orthorhombic sodium tantalum sulfide Na<sub>3</sub>TaS<sub>4</sub> (Fdd2); r²SCAN shifted to the HSE06 gap; static index of refraction (electronic only) 2.11; high-frequency relative permittivity 4.47; refractive index n (λ = 589 nm) 2.23; long-wavelength Δn 0.021; optical birefringence at 589 nm 0.026; V<sub>d</sub> 13
La6IrSb2 (P-62m); r²SCAN+rVV10; orbital-resolved DOS at E<sub>F</sub> for La 5d (eV⁻¹ per La atom) 0.95; orbital-resolved DOS at E<sub>F</sub> for La 4f (eV⁻¹ per La atom) 0.089; orbital-resolved DOS at E<sub>F</sub> for Ir 5d (eV⁻¹ per Ir atom) 0.23; orbital-resolved DOS at E<sub>F</sub> for Sb 5s (eV⁻¹ per Sb atom) 0.014; orbital-resolved DOS at E<sub>F</sub> for Sb 5p (eV⁻¹ per Sb atom) 0.12
cubic Ba<sub>6</sub>Pb<sub>2</sub>NF (Fm-3m); r²SCAN+rVV10; ε″ (interband, 3 eV) 11; ε″ (interband, 5 eV) 4.3
orthorhombic intermetallic Pd<sub>5</sub>Au<sub>6</sub>Zn (Cmmm); DFT-r2SCAN; orbital-resolved DOS at E<sub>F</sub> for Pd 4d (eV⁻¹ per Pd atom) 0.43; orbital-resolved DOS at E<sub>F</sub> for Au 5d (eV⁻¹ per Au atom) 0.12; orbital-resolved DOS at E<sub>F</sub> for Zn 3d (eV⁻¹ per Zn atom) 0.003
RbYbCl3 (P63/mmc); r²SCAN+rVV10; closest Yb–Cl contact distance 2.70 Å; closest Rb–Cl contact distance 3.60 Å
Mg6NiCu5 (Immm); DFT-r2SCAN; absorption cross section per particle volume (C<sub>abs</sub>/V) for a small sphere immersed in water, 400 to 700 nm 14 μm²/μm³; absorption cross section per particle volume (C<sub>abs</sub>/V) for a small sphere immersed in water, 700 to 1350 nm 3.3 μm²/μm³
cubic calcium platinum nitride Ca<sub>8</sub>PtN<sub>4</sub> (F-43m); DFT-r2SCAN; stiffness coefficient c<sub>11</sub> 61.1 GPa; stiffness coefficient c<sub>12</sub> 48.8 GPa; stiffness coefficient c<sub>44</sub> 17.2 GPa
tetragonal intermetallic V<sub>3</sub>CoRu<sub>2</sub> (P4/mmm); DFT-r2SCAN; formation energy per atom -0.27 eV per atom
tetragonal intermetallic Mg<sub>2</sub>PtAu (P4/mmm); DFT-r2SCAN; maximum ρλ over the transport axes 18.3 ×10⁻¹⁶ Ω m²
Cu2Au8In (C2/m); DFT-r2SCAN; unscreened Drude plasma energy 7.44 eV; minimum Drude plasma frequency over polarization directions 7.23 eV; LSPR quality factor −ε′/ε″ (λ = 633 nm) 1.9; solar absorptance of an opaque sample 22 %; fraction of daylight transmitted by a 10-nm-thick film 45 %; hyperbolic window width 0.00 eV
tetragonal intermetallic Ir<sub>2</sub>WAl (P4/mmm); DFT-r2SCAN; volume 14.1 Å³/atom
monoclinic intermetallic TaFe<sub>2</sub>Pt<sub>8</sub> (C2/m); DFT-r2SCAN; closest Fe–Pt contact distance 2.61 Å; d<sub>NN</sub>(Pt–Pt) 2.72 Å; closest Ta–Pt contact distance 2.75 Å
tetragonal thallium chromium chloride Tl<sub>3</sub>Cr<sub>2</sub>Cl<sub>7</sub> (I4/mmm); DFT-r2SCAN; Curie temperature 388 K; MFA critical temperature T<sub>c</sub> 703 K; Curie–Weiss temperature 703 K; spin-wave bandwidth 177 meV
Ti3Pd2Cu (Cmmm); DFT-r2SCAN; ω<sub>p</sub> 4.50 eV; rms band velocity at the Fermi level 3.85 ×10⁵ m/s; electrical resistivity times electron MFP 9.88 ×10⁻¹⁶ Ω m²; ω<sub>p</sub>,min 4.28 eV; maximum plasma energy ħω_p 4.83 eV; resistivity–mean free path product along the best axis 9.11 ×10⁻¹⁶ Ω m²
monoclinic intermetallic Sr<sub>2</sub>Ag<sub>2</sub>Sn (C2/c); DFT-r2SCAN; formation energy per atom -0.49 eV per atom
rhombohedral Ba<sub>2</sub>PCl (R-3m); r²SCAN+rVV10; shear modulus G 18.4 GPa; E 46.4 GPa; Poisson ratio (ν) 0.26; crystallographic density D<sub>x</sub> 4.07 g/cm3; bulk modulus −V(∂P/∂V) 31.2 GPa; elastic anisotropy (universal index) 0.77 [expt.: density 4.01 g/cm³ (anti-α-NaFeO2 type)]